Calculated properties

Q: What does DFT-r2SCAN give for half-Heusler YPdSb?
A: The 11 component of the elastic stiffness tensor in Voigt notation is 154 GPa, the 12 component of the elastic stiffness tensor in Voigt notation is 66.4 GPa and the 44 component of the elastic stiffness tensor in Voigt notation is 50.3 GPa.

Task: estimate the r2SCAN+U result for V2O(PO4)2 [Pnma, orthorhombic].
Answer: NV (300 K) 9.2e+20 per cm³, splitting between the top valence band and the next same-spin band 0.00 eV and energy separation between the spin-up and spin-down valence-band maxima 1.16 eV

Task: estimate the DFT-r2SCAN result for Sc3Zr3IrTe2 [P-62m].
Answer: volume-specific absorption cross-section σ_abs/V of a small sphere in H₂O (400–700 nm) 17 μm²/μm³ and volume-specific absorption cross-section σ_abs/V of a small sphere in H₂O (700–1350 nm) 5.4 μm²/μm³

Task: estimate the DFT-r2SCAN result for Y2MnCo2 [Immm, orthorhombic].
Answer: 4d-projected local density of states at the Fermi level per eV per yttrium atom 0.46, 3d-projected local density of states at the Fermi level per eV per manganese atom 0.21 and 3d-projected local density of states at the Fermi level per eV per cobalt atom 0.41

Q: What does r2SCAN+rVV10 give for Pb3(XeF2)11(PF6)6 [C2/m, monoclinic]?
A: The electron effective mass along b is 1.2 m_e, the electron effective mass along [100] is 1.2 m_e and the conduction-band effective mass normal to the (001) plane is 2.6 m_e.

Task: estimate the r2SCAN+rVV10 result for C13H23BrO [P2_1, monoclinic].
Answer: number of electrons in occupied 4p states per Br atom 5.1 and band center ε_4p − E_VBM of occupied Br states -1.63 eV

Q: What does r2SCAN+rVV10 shifted to the HSE06 gap give for C9H15NO3 [P2_1, monoclinic]?
A: The static index of refraction (electronic only) is 1.58, the optical dielectric constant is 2.49, the optical constant n at 589 nm is 1.59, the long-wavelength birefringence is 0.073, the 589 nm birefringence is 0.080 and the Abbe coefficient is 63.

Task: estimate the DFT-r2SCAN result for AgSnF5 [C2/c, monoclinic].
Answer: nearest-neighbour Sn–F distance 1.94 Å and nearest-neighbour Ag–F distance 2.34 Å

Q: What does r2SCAN with spin–orbit coupling give for TlGeAsO4 [P2_1/m, monoclinic]?
A: The spin splitting ΔEVB is 0.00 meV, the VB spin-splitting coefficient α is 0.00 eV Å, the spin-splitting energy ΔE (CB) is 0.00 meV and the conduction-band spin-splitting coefficient α is 0.00 eV Å.

Q: What does r2SCAN+rVV10 shifted to the HSE06 gap give for Tl2TiI4Cl2 [C2/m, monoclinic]?
A: The computed absorption threshold measured from the band-gap energy is 0.31 eV, the optical absorption edge at 10 μm⁻¹ (direct transitions only) is 2.24 eV, the absorption coefficient at 589 nm from direct transitions is 2.0 per μm and the photovoltaic efficiency limit of a 0.5 μm film from direct optical transitions is 18.4 %.

Q: What does DFT-r2SCAN give for K3NaAm2O6 [C2/c, monoclinic]?
A: The spin splitting between the valence band edges is 2.03 eV and the width of the fully spin-polarized energy window above the CBM is 2.11 eV.

Task: estimate the DFT-r2SCAN result for ScMn4B4 [P4_2/n, tetragonal].
Answer: volume per atom 10.3 Å³ per atom